(100)-oriented BaSrBi surface [No. 44], 10.3 Å thick film by PBEsol -> surface formation energy 0.4 J/m²
CsRbH2 [R-3m], (11-20) surface, 6.6 Å film by PW91 (remark: doubtful: it includes the strain energy of another functional's geometry) -> surface formation energy 0.2 J/m²
Ta4WTiC6 [C2/m], (010) surface, 14.1 Å film by r2SCAN+rVV10 (remark: doubtful: it includes the strain energy of another functional's geometry) -> surface formation energy 3.8 J/m²
ZrNbN2 [No. 51] by PET-OMat-S (machine-learned potential) -> shear modulus (VRH average) 136.6 GPa, Young's modulus (Voigt–Reuss–Hill average) 349.8 GPa, VRH Poisson's ratio 0.280